compound & symmetry & case & functional & electron work function [eV] \\
\hline
Yb$_3$AuIn$_3$Ge$_2$ & P$\bar{6}$2m, no. 189 & (11$\bar{2}$0) facet, outermost layer a half layer of In, subsurface AuGe$_2$ & r2SCAN & 4.3 \\
WAl$_{12}$ & Im$\bar{3}$, no. 204 & (211) facet, outermost layer 2 Al, subsurface Al & r2SCAN & 4.2 \\